With rev-vdW-DF2, we obtain for the band of the Si-O stretch of OH bonded to Hf and Si (one mode per cell) at the reacting site after the step O-HfCl3* + H2O2 → O-HfCl2(OOH)* + HCl (earlier: HfCl4 binds at O-H and loses Cl as HCl) on α-cristobalite SiO2(101) with 4.9 single silanols per nm² (1.6 nm² cell) (remark: the product may have lower forms) a mean length of the bonds involved in the stretch of 1.692 angstrom.